the gas-phase protolysis MoHCp(CO)3 + HCOOH → MoH(HCOO)(CO)3 + CpH / ωB97X-D3(BJ) (ωB97X-V for some structures) / entropy of reaction at 298 K and 1 bar: 19.3 J/(mol K) / ΣZPE(products) − ΣZPE(reactants): -5.5 kJ mol⁻¹
gas-phase reaction Ru(EtCp)(dmpd) + SiH(NH2)3 → RuH(EtCp) + Si(NH2)3(CH(C(CH2)(CH3))2), second reactant: a molecular model of a hydride on nitride; surface modeled: silicon nitride; dmpd: 2,4-dimethylpentadienyl / ωB97X-D3(BJ) / entropy of reaction at 298 K and 1 bar: 50.9 J/(mol K) / ΣZPE(products) − ΣZPE(reactants): -10.6 kJ mol⁻¹
gas-phase oxidative addition CuCp + SiH2Cl2 → Cu(SiH2Cl)CpCl / ωB97X-D3(BJ) (remark: a species has a lower, rearranged form; the bond is only partly broken in the product) / entropy of reaction at 298 K and 1 bar: -153.8 J/(mol K) / ΣZPE(products) − ΣZPE(reactants): 5.1 kJ mol⁻¹
homogeneous gas reaction in which WH2F4 and BH3 swap ligands to yield WH3F3 and BH2F / ωB97X-D3(BJ) / entropy of reaction at 298 K and 1 bar: 28.4 J/(mol K) / ΣZPE(products) − ΣZPE(reactants): 1.0 kJ mol⁻¹
homogeneous gas reaction in which RuOF4 and TiCl4 swap ligands to yield RuOClF3 and TiCl3F / ωB97X-D3(BJ) / entropy of reaction at 298 K and 1 bar: 23.0 J/(mol K) / ΣZPE(products) − ΣZPE(reactants): -0.3 kJ mol⁻¹
homogeneous gas reaction in which ScBr3 and SiCl4 swap ligands to yield ScBr2Cl and SiBrCl3 / ωB97X-D3(BJ) / entropy of reaction at 298 K and 1 bar: 22.9 J/(mol K) / ΣZPE(products) − ΣZPE(reactants): -0.5 kJ mol⁻¹
homogeneous gas reaction in which GaH(CH3)2 and BH3 swap ligands to yield GaH2(CH3) and BH2CH3 / ωB97X-D3(BJ) / entropy of reaction at 298 K and 1 bar: 17.0 J/(mol K) / ΣZPE(products) − ΣZPE(reactants): 1.0 kJ mol⁻¹
gas-phase ligand exchange TiH2CpCl + SiH4 → TiH3Cp + SiH3Cl / ωB97X-D3(BJ) / entropy of reaction at 298 K and 1 bar: 23.1 J/(mol K) / ΣZPE(products) − ΣZPE(reactants): -3.5 kJ mol⁻¹
the gas-phase ligand exchange Co(CH2CHCH2)(CO)3 + AlI3 → CoI(CO)3 + Al(CH2CHCH2)I2 / ωB97X-D3(BJ) / entropy of reaction at 298 K and 1 bar: 60.0 J/(mol K) / ΣZPE(products) − ΣZPE(reactants): -10.9 kJ mol⁻¹
gas-phase protolysis Nb((CH3)3CN)(N(CH3)2)3 + H2O2 → Nb((CH3)3CN)(N(CH3)2)2(OOH) + HN(CH3)2 / ωB97X-D3(BJ) / entropy of reaction at 298 K and 1 bar: 9.6 J/(mol K) / ΣZPE(products) − ΣZPE(reactants): 5.6 kJ mol⁻¹
the gas-phase ligand exchange AlH(CH3)Cl + AlH3 → AlH2Cl + AlH2(CH3) / ωB97X-D3(BJ) / entropy of reaction at 298 K and 1 bar: 8.1 J/(mol K) / ΣZPE(products) − ΣZPE(reactants): 0.9 kJ mol⁻¹
the gas-phase ligand exchange Ta(N(CH3)2)5 + AlH(CH3)2 → TaH(N(CH3)2)4 + Al(N(CH3)2)(CH3)2 / ωB97X-D3(BJ) / entropy of reaction at 298 K and 1 bar: 19.5 J/(mol K) / ΣZPE(products) − ΣZPE(reactants): 3.1 kJ mol⁻¹
the gas-phase reaction TiCl(OMe)3 → Ti(OMe)3 + Cl / PBE0-D3(BJ) / reaction entropy at 298 K and 1 bar: 152 J/(mol K)
reaction of Al(CH3)2Cl with HBr to form Al(CH3)BrCl and CH4 in the gas phase / ωB97X-D3(BJ) / entropy of reaction at 298 K and 1 bar: -9.6 J/(mol K) / ΣZPE(products) − ΣZPE(reactants): 12.1 kJ mol⁻¹
vapor-phase conversion of SiF4 and GeH3 into SiF3 and GeH3F by an abstraction mechanism / ωB97X-D3(BJ) / entropy of reaction at 298 K and 1 bar: 21.5 J/(mol K) / ΣZPE(products) − ΣZPE(reactants): 3.1 kJ mol⁻¹
reaction of BBr3 with (CH3)2NNH2 to form BBr2NHN(CH3)2 and HBr in the gas phase / ωB97X-D3(BJ) / entropy of reaction at 298 K and 1 bar: -21.9 J/(mol K) / ΣZPE(products) − ΣZPE(reactants): -9.4 kJ mol⁻¹
the gas-phase reaction Hf(CH3CH(CH3)O)4 + SiH3NHSiH3 → Hf(CH3CH(CH3)O)3(N(SiH3)2) + CH3CH(CH3)OH, second reactant: a molecular model of an imide bridge; surface modeled: silicon nitride / ωB97X-D3(BJ) / entropy of reaction at 298 K and 1 bar: -11.1 J/(mol K) / ΣZPE(products) − ΣZPE(reactants): 2.8 kJ mol⁻¹
gas-phase oxidative addition RhCp + H2S → RhHCp(SH) / ωB97X-D3(BJ) / entropy of reaction at 298 K and 1 bar: -155.3 J/(mol K) / ΣZPE(products) − ΣZPE(reactants): 11.0 kJ mol⁻¹
gas-phase abstraction V(N(CH3)2)4 + H → V(CH3NCH2)(N(CH3)2)3 + H2 / ωB97X-D3(BJ) (remark: a ground state's spin is unsure) / entropy of reaction at 298 K and 1 bar: 45.1 J/(mol K) / ΣZPE(products) − ΣZPE(reactants): -8.1 kJ mol⁻¹
gas-phase reaction HfCp2Cl2 + HOSiH2OSiH2OH → Hf(OSiH2OSiH2OH)CpCl2 + CpH, second reactant: a molecular model of a pair of neighbouring silanols; surface modeled: silica / ωB97X-D3(BJ) (remark: the new group bends back onto the metal, which a surface may not allow) / entropy of reaction at 298 K and 1 bar: -16.1 J/(mol K) / ΣZPE(products) − ΣZPE(reactants): -3.1 kJ mol⁻¹
gas-phase ligand exchange Rh(Me-amd)(CO)2 + Al(CH3)3 → Rh(CH3)(CO)2 + Al(Me-amd)(CH3)2, Me-amd: N,N'-dimethylacetamidinate / ωB97X-D3(BJ) / entropy of reaction at 298 K and 1 bar: 12.6 J/(mol K) / ΣZPE(products) − ΣZPE(reactants): 0.2 kJ mol⁻¹
reaction of Mo(CH2CHCH2)4 with HI to form Mo(CH2CHCH2)3I and CH3CHCH2 in the gas phase / ωB97X-D3(BJ) / entropy of reaction at 298 K and 1 bar: 75.8 J/(mol K) / ΣZPE(products) − ΣZPE(reactants): 2.9 kJ mol⁻¹
gas-phase reaction [GaCl2(OAc)]2 → 2 GaCl2(OAc) / PBE0-D3(BJ) (remark: not checked against measurements) / reaction entropy at 298 K and 1 bar: 197 J/(mol K)